Simulation summary

1. Pd<sub>3</sub>GaSn<sub>2</sub> (Cmcm): DFT (r2SCAN) palladium 4d occupation number per atom 9.3, occupied Pd 4d band centre relative to E<sub>F</sub> -3.55 eV, gallium 4s occupation number per atom 1.3, occupied Ga 4s band centre relative to E<sub>F</sub> -6.48 eV, gallium 4p occupation number per atom 1.9, occupied Ga 4p band centre relative to E<sub>F</sub> -3.38 eV
2. SrAg<sub>2</sub>InF<sub>8</sub> (P-1): DFT (r2SCAN) fluorine 2p occupation number per atom 5.7, normalized first moment of the occupied F 2p projected density of states about the VBM -3.60 eV
3. La2MgSn (Fm-3m): DFT (r2SCAN) tin 5p occupation number per atom 2.9, occupied Sn 5p band centre relative to E<sub>F</sub> -2.11 eV
4. Ba<sub>2</sub>ReO<sub>3</sub>N (Cmcm): DFT (r2SCAN) barium 5p occupation number per atom 5.9, occupied Ba 5p band centre relative to E<sub>F</sub> -12.80 eV, rhenium 5d occupation number per atom 4.6, occupied Re 5d band centre relative to E<sub>F</sub> -4.35 eV, oxygen 2p occupation number per atom 5.1, occupied O 2p band centre relative to E<sub>F</sub> -3.85 eV
5. BaAl<sub>2</sub>TiO<sub>6</sub> (C2/c): DFT (r2SCAN) barium 5p occupation number per atom 5.9, normalized first moment of the occupied Ba 5p projected density of states about the VBM -10.30 eV, aluminum 3p occupation number per atom 0.7, normalized first moment of the occupied Al 3p projected density of states about the VBM -3.25 eV, titanium 3d occupation number per atom 2.1, normalized first moment of the occupied Ti 3d projected density of states about the VBM -2.68 eV
6. CuP2O6 (C2/c): DFT (r2SCAN) copper 3d occupation number per atom 9.2, normalized first moment of the occupied Cu 3d projected density of states about the VBM -1.81 eV, phosphorus 3p occupation number per atom 1.1, normalized first moment of the occupied P 3p projected density of states about the VBM -6.62 eV, oxygen 2p occupation number per atom 4.9, normalized first moment of the occupied O 2p projected density of states about the VBM -4.01 eV
7. K<sub>3</sub>PaU<sub>2</sub>As<sub>6</sub> (C2/m): r²SCAN+rVV10 uranium 5f occupation number per atom 2.8, normalized first moment of the occupied U 5f projected density of states about the VBM -0.48 eV, arsenic 4s occupation number per atom 1.5, normalized first moment of the occupied As 4s projected density of states about the VBM -9.31 eV, arsenic 4p occupation number per atom 3.7, normalized first moment of the occupied As 4p projected density of states about the VBM -1.32 eV
8. RbInSb (C2/m): r²SCAN+rVV10 rubidium 4p occupation number per atom 6.0, normalized first moment of the occupied Rb 4p projected density of states about the VBM -12.54 eV, indium 5s occupation number per atom 1.2, normalized first moment of the occupied In 5s projected density of states about the VBM -5.77 eV, indium 5p occupation number per atom 1.9, antimony 5s occupation number per atom 1.6
9. Ti4SnO10 (P-1): DFT (r2SCAN) oxygen 2p occupation number per atom 4.9, normalized first moment of the occupied O 2p projected density of states about the VBM -2.75 eV
10. RbTl<sub>2</sub>F<sub>8</sub> (C2/m): DFT (r2SCAN) rubidium 4p occupation number per atom 6.0, normalized first moment of the occupied Rb 4p projected density of states about the VBM -5.98 eV, thallium 6s occupation number per atom 0.6, normalized first moment of the occupied Tl 6s projected density of states about the VBM -4.37 eV, thallium 6p occupation number per atom 0.5, normalized first moment of the occupied Tl 6p projected density of states about the VBM -2.31 eV
11. Na3ScF6 (P21/c): DFT (r2SCAN) scandium 3d occupation number per atom 1.0, normalized first moment of the occupied Sc 3d projected density of states about the VBM -1.60 eV, fluorine 2p occupation number per atom 5.7, normalized first moment of the occupied F 2p projected density of states about the VBM -0.86 eV
12. Y8Si3Te3Se (R-3m): r²SCAN+rVV10 tellurium 5p occupation number per atom 4.5, occupied Te 5p band centre relative to E<sub>F</sub> -3.91 eV, selenium 4p occupation number per atom 4.7, occupied Se 4p band centre relative to E<sub>F</sub> -4.55 eV
13. CuC2NH2Br (P-1): r²SCAN+rVV10 hydrogen 1s occupation number per atom 0.6, normalized first moment of the occupied H 1s projected density of states about the VBM -7.43 eV, bromine 4p occupation number per atom 5.6, normalized first moment of the occupied Br 4p projected density of states about the VBM -3.59 eV
14. ZrNbMn (I4mm): DFT (r2SCAN) zirconium 4d occupation number per atom 3.1, occupied Zr 4d band centre relative to E<sub>F</sub> -1.65 eV, niobium 4d occupation number per atom 4.4, occupied Nb 4d band centre relative to E<sub>F</sub> -1.86 eV, manganese 3d occupation number per atom 5.6, occupied Mn 3d band centre relative to E<sub>F</sub> -2.57 eV
15. Ti2NbRh (P4/mmm): DFT (r2SCAN) titanium 3d occupation number per atom 2.8, occupied Ti 3d band centre relative to E<sub>F</sub> -1.81 eV, niobium 4d occupation number per atom 4.5, occupied Nb 4d band centre relative to E<sub>F</sub> -1.71 eV, rhodium 4d occupation number per atom 8.3, occupied Rh 4d band centre relative to E<sub>F</sub> -3.33 eV
16. YAgO<sub>3</sub> (Pbcm): DFT (r2SCAN) yttrium 4d occupation number per atom 1.1, normalized first moment of the occupied Y 4d projected density of states about the VBM -2.51 eV, silver 4d occupation number per atom 9.0, normalized first moment of the occupied Ag 4d projected density of states about the VBM -4.03 eV, oxygen 2p occupation number per atom 4.9, normalized first moment of the occupied O 2p projected density of states about the VBM -1.97 eV
17. La<sub>2</sub>AgSn (Fm-3m): DFT (r2SCAN) tin 5s occupation number per atom 1.4, occupied Sn 5s band centre relative to E<sub>F</sub> -7.36 eV, tin 5p occupation number per atom 2.9, occupied Sn 5p band centre relative to E<sub>F</sub> -1.88 eV
18. ScZnIn<sub>2</sub> (Ama2): DFT (r2SCAN) indium 5p occupation number per atom 2.4, occupied In 5p band centre relative to E<sub>F</sub> -3.42 eV
19. Ni<sub>7</sub>Ge<sub>4</sub> (P-6m2): DFT (r2SCAN) nickel 3d occupation number per atom 8.9, occupied Ni 3d band centre relative to E<sub>F</sub> -2.20 eV, germanium 4s occupation number per atom 1.5, occupied Ge 4s band centre relative to E<sub>F</sub> -9.76 eV, germanium 4p occupation number per atom 3.0, occupied Ge 4p band centre relative to E<sub>F</sub> -4.54 eV
20. (H<sub>3</sub>O)Cr(H<sub>5</sub>O<sub>2</sub>)F<sub>5</sub>·2H<sub>2</sub>O (Pc): r²SCAN+U+rVV10 fluorine 2p occupation number per atom 5.6, normalized first moment of the occupied F 2p projected density of states about the VBM -3.48 eV
21. C<sub>10</sub>H<sub>7</sub>Br<sub>5</sub>O (P-1): r²SCAN+rVV10 carbon 2p occupation number per atom 2.6, normalized first moment of the occupied C 2p projected density of states about the VBM -5.04 eV, hydrogen 1s occupation number per atom 0.7, normalized first moment of the occupied H 1s projected density of states about the VBM -5.41 eV, oxygen 2p occupation number per atom 4.3, normalized first moment of the occupied O 2p projected density of states about the VBM -4.01 eV
22. RbAgSnBr<sub>4</sub> (P2<sub>1</sub>/m): r²SCAN+rVV10 tin 5p occupation number per atom 1.5, bromine 4p occupation number per atom 5.5, normalized first moment of the occupied Br 4p projected density of states about the VBM -2.00 eV
23. Cs<sub>2</sub>CuCdBr<sub>5</sub> (Cmc2<sub>1</sub>): r²SCAN+rVV10 bromine 4p occupation number per atom 5.7, normalized first moment of the occupied Br 4p projected density of states about the VBM -3.21 eV
24. Sr<sub>2</sub>RhAuIn<sub>4</sub> (Amm2): DFT (r2SCAN) indium 5p occupation number per atom 2.3, occupied In 5p band centre relative to E<sub>F</sub> -2.58 eV